- Al5Sb3Te3 (space group Pmm2), neutral aluminum monovacancy (V_Al) (next to 4 Sb), 44 atoms/cell: r²SCAN mean outward shift of the defect site's first shell of neighbours -0.294 Å, largest shift of a host atom 0.311 Å
- TiMnTe4 (space group P-3m1), neutral manganese monovacancy (V_Mn), 24 atoms/cell: r2SCAN+rVV10 mean outward shift of the defect site's first shell of neighbours 0.000 Å, largest shift of a host atom 0.074 Å
- Zr5Ga2Sb (space group Fmmm), neutral gallium monovacancy (V_Ga), 32 atoms/cell: r²SCAN mean outward shift of the defect site's first shell of neighbours 0.020 Å, largest shift of a host atom 0.224 Å
- V2NiCu (space group P4/mmm), neutral vanadium-on-nickel antisite defect, 36 atoms/cell: r²SCAN mean outward shift of the defect site's first shell of neighbours 0.032 Å, largest shift of a host atom 0.051 Å
- Cd6SSe2Te3 (space group C222), neutral cadmium monovacancy (V_Cd) (next to 2 Se and 2 Te), 24 atoms/cell: r²SCAN mean outward shift of the defect site's first shell of neighbours -0.350 Å, largest shift of a host atom 0.853 Å
- molybdenum diarsenide (space group Cmc2_1), neutral arsenic monovacancy (V_As) (4-fold site), 36 atoms/cell: r²SCAN mean outward shift of the defect site's first shell of neighbours -0.011 Å, largest shift of a host atom 0.279 Å
- TaNbMo6 (space group P4/mmm), neutral Nb-on-Mo antisite (site 3 of 3), 32-atom cell: r²SCAN mean outward shift of the defect site's first shell of neighbours 0.021 Å, largest shift of a host atom 0.026 Å
- MnFe6Ga (space group P-6m2), neutral iron monovacancy (V_Fe) (site 1 of 2), 24 atoms/cell: PBEsol (remark: doubtful) mean outward shift of the defect site's first shell of neighbours -0.018 Å, largest shift of a host atom 0.121 Å
- ZrMn2Pd9 (space group P4/mmm), neutral manganese-on-palladium antisite defect (Mn_Pd) (site 2 of 4), 24 atoms/cell: PBEsol mean outward shift of the defect site's first shell of neighbours 0.011 Å, largest shift of a host atom 0.107 Å
- In3P2As (space group C2), neutral phosphorus-on-indium antisite defect (P_In) (site 1 of 3), 36 atoms/cell: r²SCAN mean outward shift of the defect site's first shell of neighbours -0.110 Å, largest shift of a host atom 0.232 Å
- ordered Hf0.5Zr0.5S0.25Se1.75 (space group P3m1), neutral selenium monovacancy (V_Se) (site 5 of 7), 48 atoms/cell: r2SCAN+D3(BJ) mean outward shift of the defect site's first shell of neighbours 0.065 Å, largest shift of a host atom 0.065 Å
- MgPtNiAl (space group F-43m), neutral Pt vacancy, 32-atom cell: r²SCAN mean outward shift of the defect site's first shell of neighbours -0.093 Å, largest shift of a host atom 0.243 Å
- Nb5Fe4Si4 (space group I4/m), neutral iron-on-niobium antisite defect (Fe_Nb) (12-fold site), 26 atoms/cell: r²SCAN mean outward shift of the defect site's first shell of neighbours -0.082 Å, largest shift of a host atom 0.225 Å
- BaIrNiAs2 (space group I-4m2), neutral barium monovacancy (V_Ba), 25 atoms/cell: r²SCAN mean outward shift of the defect site's first shell of neighbours -0.026 Å, largest shift of a host atom 0.214 Å
- AgInBi (space group F-43m), neutral silver-on-indium antisite defect (Ag_In), 24 atoms/cell: r²SCAN mean outward shift of the defect site's first shell of neighbours 0.012 Å, largest shift of a host atom 0.081 Å
- Pt4S2Se5Te (space group P3m1), neutral Se vacancy (site 2 of 5), 36-atom cell: r2SCAN+D3(BJ) mean outward shift of the defect site's first shell of neighbours -0.015 Å, largest shift of a host atom 0.143 Å